Simulation summary

- In₃Au₂Cs [R3̄m]: r²SCAN density 7.83 g cm⁻³, decomposition energy (negative if stable) 38 meV per atom, energy of cohesion 2.76 eV/atom, density of states at the Fermi energy 0.26 per eV per atom
- AlGaSiO₄ [Pna2₁]: r²SCAN incompressibility 36 GPa
- IrPt₂TeSe₅ [Cm]: r²SCAN+rVV10 κ-weighted median phonon MFP (r2SCAN, BTE, 300 K) 70.2 nm, four-phonon scattering rate of heat-carrying phonons normalized to their total rate at 300 K (Boltzmann equation, r2SCAN functional) 3.9 %
- layered perovskite In₂La₂BaO₇: HSE06 calculated electronic band gap 4.09 eV
- ordered W₀.₁₂₅Mo₀.₈₇₅O₃ [R3]: r²SCAN+U, an upper bound polar well depth 78.2 meV per atom, energy barrier for polarization reversal 78.2 meV per atom
- Sn₆MgGe₇Te₁₄(21̄1̄3) slab [R3]: r²SCAN+rVV10 γ_surf 0.37 J/m^2
- AlAuGeSe₄ [I4̄]: r²SCAN incompressibility 41 GPa
- ordered Mg₀.₅Zn₀.₅As [Pca2₁]: r²SCAN+rVV10 G 32 GPa, Young's modulus (Y) 82 GPa
- AlZn₃ [P4/mmm]: r²SCAN lowest principal value of ρe-ph at 300 K from the r2SCAN functional 4.24 μΩ-cm, ratio of the largest to the smallest principal resistivity calculated with r2SCAN 1.10, Ziman resistivity ρe-ph at T = 77 K (r²SCAN) 0.80 μΩ-cm, temperature coefficient of the phonon-limited resistivity at 300 K in r2SCAN 0.355 % per K, Drude relaxation time at 300 K (r2SCAN) 8.5 fs, plasma energy ħω_p (r2SCAN) 11.46 eV
- Ac₂Ge₂O₇(101̄) slab [P2₁/c]: r²SCAN valence band maximum below the vacuum level 5.12 eV
- CuPt-ordered InGaP2 [R3m]: an optimally tuned hybrid with spin-orbit coupling calculated electronic band gap 1.48 eV [measured: band gap 1.8 eV (CuPt-ordered, 298 K, spontaneously ordered sample, approximate value)]
- ZnCaO₂ [Pnma]: r²SCAN density 4.80 g cm⁻³, energy of cohesion 4.70 eV/atom
- ZrBr₂ [P6₃/mmc]: G0W0@r²SCAN G0W0 onset of fast impact ionisation for electrons 3.3 eV, calculated G0W0 quasiparticle gap used in the ionisation rate calculation 1.22 eV, G0W0 onset of fast hole-initiated impact ionisation 5.6 eV, one-shot GW lifetime of electrons 15 eV above the bottom of the conduction band 0.51 fs
- W₂ZrN₄ [P3̄1m]: r²SCAN G 164 GPa, Young's modulus (Y) 407 GPa
- Ti₄AgLaBa₂O₁₂ [I4/mmm]: HSE06 formation energy -3.03 eV/atom
- Ca2YCu3O6 [C2/m]: r²SCAN spectral width of the transparent region above the lowest plasmon frequency 0.19 eV, spectral width of the hyperbolic region 1.59 eV, C* (CIE L*C*h) 14, L* 42, CIELAB a* 14, CIE 1976 colour parameter b* -3